DFT results

bare NiSi(010), in the setting Pnma, whose b is the shortest axis, Br atom (bonded to H, and to Ni of the surface) of intact adsorbed HBr, coverage 0.89 per nm²
functional: PBEsol ΔSCF on r²SCAN+rVV10 geometries
remark: its lab check passed, but had no case like this; the thin slab distorts; the surface is metastable, as it has a lower form; at best metastable, as a reacted form is lower
core-level Br 3d5/2 binding energy (from the Fermi level, calibrated to one measured line): 70.66 eV

SnI<sub>4</sub>/α-cristobalite SiO<sub>2</sub>(101), single-silanol density 4.9 nm⁻², coverage 0.61 per nm², intact
functional: r²SCAN+rVV10
shortest hydrogen bond (O-H···I, from the surface's H to the acceptor): 2.71 Å
largest change in I-Sn bond length on adsorption: 0.028 Å

gas-phase GeF(OH)<sub>3</sub> fragmentation yielding GeF(OH)<sub>2</sub> and OH
functional: CCSD(T)//ωB97X-D3(BJ)
remark: not checked against measurements
bond dissociation energy at 0 K: 4.59 eV

amorphous In-Zn-O with In:Zn = 1:3, O atom (bonded to 4 Zn; 2.72 Å from the defect) at interstitial H (charge -1; as H on metal; nearest metals Zn at 1.7 Å, Zn at 1.7 Å, Zn at 2.6 Å, Zn at 2.6 Å and Zn at 2.7 Å)
functional: LAK on r²SCAN geometries
remark: such values missed their lab check; a learned potential made the glass; usually not the lowest form at this charge; the sign means little, as η is near 1
quadrupole coupling C_Q of ¹⁷O: -2.29 MHz

interstitial O in amorphous In-Ga oxide (In:Ga = 3:1), at a site where it rests at charge 0 as a peroxide ion, with O bonded to In at 2.23 Å, In at 2.24 Å, and O bonded to In at 2.07 Å, In at 2.17 Å
functional: HSE06
remark: a learned potential made the glass; not checked against measurements, and a related check on crystals missed; a single hole may be bound too weakly; one site in one model
transition level below conduction band (0/-1): 0.07 eV
transition level below conduction band (-1/-2): 1.26 eV
transition level above valence band (0/-1): 2.21 eV
transition level above valence band (-1/-2): 1.02 eV

Mo_Ti substitutional defect in amorphous Ti<sub>47</sub>N<sub>33</sub>O<sub>20</sub>, mean over sites
functional: PBEsol on r²SCAN geometries
remark: not checked against measurements; a learned potential made the glass; sites were chosen for an easy hop of the host's atom
binding energy to a neighbouring Ti vacancy (positive if they attract): -0.14 eV

ZB GaAs, W substituting for Ga
functional: HSE06
remark: spin-orbit coupling matters here, and is left out; less sure for a partly filled d or f shell; a charge may not be stable
transition level above valence band (0/-1): 1.31 eV
transition level below conduction band (0/-1): 0.04 eV

α-Al<sub>2</sub>O<sub>3</sub>, vacancy-C pair (V<sub>Al</sub>–C<sub>Al</sub>), charge 0, spin 1, about C1 symmetry, nucleus: Al with 6 O at 1.84 to 1.98 Å, 1.87 Å from the atom with the most spin
functional: r²SCAN on HSE06 geometries
remark: the ground state is unsure
quadrupole coupling eQVzz/h of ²⁷Al: -2.51 MHz
net spin on the atom (in its Voronoi cell): -0.007 electrons

As_2O≡Ga• centre near the interface of Al<sub>2</sub>O<sub>3</sub> on cation-terminated In<sub>0.5</sub>Ga<sub>0.5</sub>As(001), 0.5 Å into the In0.5Ga0.5As from interface 1, the upper cation-terminated (001) face of In0.5Ga0.5As against Al2O3, total charge +1, reaction: Ga-H + H in a bond of the channel → bare Ga + H2
functional: HSE06
remark: one path at one site in one model; the bonds that change differ from those named; the reactants have a lower arrangement; the products have a lower arrangement; not checked against measurements
reaction energy (final less initial state): -0.29 eV

Al-terminated D513 Pd2Al3(0001) with a flat, clean surface, cut with its top layer 1.02 Å above the next (Pd) layer, primitive surface cell
functional: r2SCAN
relaxation of the top interlayer spacing (negative if it contracts): -14.7 %

Ti at the Σ5 (001) twist grain boundary in fcc Cu, one solute atom per 0.64 nm²
functional: RPBE
remark: only its sign in r2SCAN was checked against measurements
Rice-Wang change in the work of separation per solute atom (negative if embrittling) (solute at its most stable site on either fracture surface): 0.12 eV

(2×2)-O/Ru(0001) (0.25 ML, hcp hollow), O atom (in Cl3OW; bonded to W) of reacted WOCl4 (split into Cl3OW (on O and Ru) and Cl (on Ru)), coverage 0.99 per nm²
functional: RPBE ΔSCF on r²SCAN+rVV10 geometries
remark: its lab check passed, but had no case like this; other products may be lower
core-level O 1s binding energy (from the Fermi level, calibrated to one measured line): 530.11 eV

O<sub>2</sub> on fluorinated m-ZrO<sub>2</sub>(-111), surface F density 18.0 × 10¹⁴ cm⁻², coverage 0.75 per nm², intact
functional: ωB97M-V//r²SCAN+rVV10
remark: not checked against measurements; the surface is metastable, as it has a lower form
adsorption energy (negative if bound): -0.17 eV

polar orthorhombic (Pca21) HfO2 with Al on 12.5% of the cation sites and compensating vacancies on 3.12% of the O sites, with the dopants filling adjacent cation planes in turn, normal to the polar phase's b axis, stress-free, Hf28Al4O62 cell, lowest unconstrained path found for polarization reversal in 32 formula units
functional: LDA
remark: not checked against measurements
switching barrier: 22.7 meV per formula unit

I atom elimination from MgI<sub>2</sub> upon gas-phase electron capture to leave the MgI⁻ anion
functional: ωB97M-V//ωB97X-D3(BJ)
remark: not checked against measurements
thermochemical threshold energy at 0 K: 1.55 eV

gas-phase reaction GaH2Et → GaH2 + Et
functional: ωB97M(2)//PBE0-D3(BJ)
remark: not checked against measurements
bond dissociation enthalpy at 298 K: 301.4 kJ/mol